formula  symmetry  system  method  remark  result
tetragonal Pt5ZrSb  P4/mmm, tetragonal  -  DFT (PBEsol)  -  volume 17.4 Å³/atom
smithsonite (zinc carbonate)  R-3c, rhombohedral  -2% (11-20) biaxial strain  PBE0  -  theoretical smallest direct gap 7.603 eV
cubic InLuFr2I6  Fm-3m, cubic  -  DFT (LDA)  -  theoretical band gap 2.37 eV
monoclinic Ga3Tl2P3S3  Pm, monoclinic  -  PBEsol+D3  -  volume 22.8 Å³/atom
tetragonal FeNb5  P4/mmm, tetragonal  -  hybrid DFT (HSE06)  -  energy of formation 0.05 eV/atom
Sn4GeTe5  I4  -  DFT (PBEsol)  -  theoretical band gap 0.25 eV
tetragonal Bi2OS2  P4/nmm, tetragonal  +3% (001) biaxial strain  HSE06+D3  -  lowest optical phonon at the zone centre (negative if imaginary) -104.3 cm⁻¹
trigonal PtSn2S3Se3  P3m1, trigonal  -  rVV10  -  elastic constant C44 11.30 GPa; Poisson's ratio (Hill average) 0.281
V2MoRh  P4/mmm  -  hybrid DFT (HSE06)  without LO-TO splitting  top optical phonon 281 cm-1
rhombohedral Zn3Ba2  R-3m, rhombohedral  -  BEEF-vdW  -  volume 35.0 Å³/atom
Hf2ZrSSe5  Cm  +2% biaxial strain in the (001) plane, other dimensions held  rVV10  without LO-TO splitting  top optical phonon 267 cm-1
tetragonal iron disilicide  P4/mmm, tetragonal  -  r²SCAN+SOC  -  density of states within about 0.4 eV of the Fermi level 0.382 states/eV per atom